Computed values

Al$_6$AsP$_5$ in P3m1, #156 / SevenNet-0 (machine-learned potential) / formation energy from the elements: -0.62 eV/atom
Mg$_3$Se$_2$Te in P6$_3$mc, #186 / DFT (PBEsol) / formation energy from the elements: -1.07 eV/atom
trigonal ReTiS₃Se in P3m1, #156 / PBE+D3(BJ) / formation energy from the elements: -0.78 eV/atom
ordered Hg$_{0.75}$Zn$_{0.25}$S$_{0.5}$Se$_{0.5}$ in P3m1, #156 / DFT (PBEsol) / formation energy from the elements: -0.28 eV/atom
Ce2ScLuO6 in P3m1 / DFT (PBE) / formation energy from the elements: -3.32 eV/atom
Ga3Al5N8 in P3m1, P3m1 order with 38% unlike pairs / DFT (PBE) (remark: doubtful: it includes the strain energy of another functional's geometry) / formation energy from the elements: -1.17 eV/atom
Ge$_2$TaTi in Amm2, #38 / DFT (PBE) / formation energy from the elements: -0.26 eV/atom
F$_{10}$TiTlV$_2$ in Fdd2, #43 / PBE+U / formation energy from the elements: -3.17 eV/atom